First-principles data

1. wurtzite AlN [P63mc], interstitial P, charge -1: hybrid DFT (HSE06) on-site force constant of P (softest direction) 5.6 eV/Å², on-site force constant of P (intermediate direction) 30.6 eV/Å², on-site force constant of P (stiffest direction) 37.9 eV/Å²